When BaSr4Ta4O15 (P3m1) is calculated with PBEsol (remark: doubtful: the cell and its end members may not have kept one structure), the mixing enthalpy with respect to P-3m1 Ba5Ta4O15 and P-3m1 Sr5Ta4O15 is -1.722 meV per atom.